DFT results

Within PBEsol, ordered Cd0.2Zn0.8Se (I-4m2) is found to have a formation energy per atom of -0.64 eV/atom.
FeGe2 (I4/mcm) was studied in rSCAN, where its atomic volume equals 14.3 Å³/atom.
Within LDA+SOC, a freestanding sheet of ordered AlSe0.5S0.5 is found to have an average electron effective mass of 0.48 m0.
Pd2Si5GeP4 (P1) (-3% uniaxial strain along [010]) was studied in HSE06, where its computed lowest direct band-gap energy E_dir equals 1.309 eV, its strain energy equals 9.465 meV/atom and its uniaxial stress (+ tensile, − compressive) equals -5.818 GPa.
Within PBEsol, TaMo2Si2C5 (P3m1) is found to have a density of states within about 0.2 eV of the Fermi energy of 0.458 states/eV per atom.
Within MACE-MPA-0 (machine-learned potential), Be2Zn3SSe4 (R3m) (remark: without LO-TO splitting) is found to have a highest phonon wavenumber at q = 0 (without LO–TO splitting) of 536 1/cm.
Mg4La4BiP3O2 (Amm2) was studied in PBEsol, where its wavenumber of the lowest-lying optical phonon at the Brillouin zone centre (negative if imaginary) equals 72.43 1/cm.
Mg2LuWO6 (C2/m) was studied in r2SCAN, where its formation energy per atom equals -2.79 eV/atom.
C4H8N10O8 (P-1) (at 3 GPa) was studied in LDA, where its computed energy band gap equals 2.52 eV.
C34H30N4S2 (P-1) (at 2 GPa) was studied in r2SCAN+D4, where its computed energy band gap equals 0.00 eV.
ordered Si0.5Ge0.5C (P3m1) (at 2 GPa) was studied in PBEsol, where its computed lowest direct band-gap energy E_dir equals 3.152 eV.
GaNbO4 (C2/m) (+1.5% uniaxial strain along [100], other dimensions held) was studied in LDA, where its average electron effective mass equals 1.85 m0.